Ru(PF2) adsorbed on the Ru(0001) surface by rev-vdW-DF2 (remark: this method missed its lab check) -> E_f (vs. Ru(s), HF(g), PH3(g), H2(g)) -1.40 eV
fluorine substituting for oxygen in amorphous InGaZnO4 generated with a cooling rate of 270 K/ps, O site with d(O–Ga) = 1.88 Å, d(O–In) = 2.08, 2.36 Å and d(O–Zn) = 2.28 Å in the defect-free cell, εF at CBM, μ = ½E(F2) and ½E(O2) by HSE06 (relaxed in HSE06) (remark: a learned potential made the glass; not checked against measurements; one site in one model) -> E^f (q = +1) -0.77 eV
MoO2(C2H4)I adsorbed on the Mo(110) surface by RPBE//rev-vdW-DF2 (remark: the same calculation in rev-vdW-DF2 missed its lab check) -> formation energy relative to Mo(s), CH4(g), HI(g), H2O(g) and H2(g) -1.16 eV